First-principles data

According to PBEsol, orthorhombic LaNi3Zn2 in #65 has a K_0 of 124 GPa.
At the PBEsol level, Hf3VN4 in Pmmm shows a K_0 of 267 GPa.
According to Stillinger-Weber (force field), rhombohedral HgS3TeZn3 in #160 has a K_0 of 96 GPa.
According to PBEsol, cubic CaNSc3 in #221 has a K_0 of 74 GPa.
At the PET-MAD-S 1.6 (machine-learned potential) level, trigonal C2In2WZr3 in #156 shows a K_0 of 119 GPa.
According to PET-OMat-S (machine-learned potential), tetragonal Al4Ni5Ta in #123 has a K_0 of 167 GPa.
According to HSE06, rhombohedral Au2BaIn in #166 has a K_0 of 49 GPa.
According to PET-OMat-S (machine-learned potential), trigonal Al2AsBi3Ga2 in #156 has a K_0 of 39 GPa.
At the PBEsol level, tetragonal Nb3Pt2 in #139 shows a K_0 of 239 GPa.
According to MACE-MPA-0 (machine-learned potential), Ca2PdO4 in Cmmm has a K_0 of 94 GPa.
According to PBEsol, cubic Cu4Si in #229 has a K_0 of 111 GPa.
At the HSE12s level, tetragonal MgN2Rh2Sr in #123 shows a K_0 of 112 GPa.